At the HSE06 level, Wᵢ in ferroelectric orthorhombic hafnium oxide (remark: a lower state may be missing; spin-orbit coupling matters here, and is left out; less sure for a partly filled d or f shell; an unsure finite-size correction; the host's gap may be too narrow; this method missed its lab check) shows a transition level ε(6+/5+) measured from the VBM of 1.53 eV and a transition level ε(6+/5+) measured down from the CBM of 4.54 eV.